Task: estimate the PW91 result for rhombohedral In3BiO6 (space group R3) (biaxially strained by +1.2% in the (11-20) plane) (remark: doubtful).
Answer: direction-averaged hole mass m_h (harmonic mean) 2.542 m₀

Task: estimate the GLLB-SC result for cubic Cu4ICl3 (space group P-43m) (-3% biaxial strain in (111), no Poisson relaxation).
Answer: direction-averaged hole mass m_h (harmonic mean) 0.711 m₀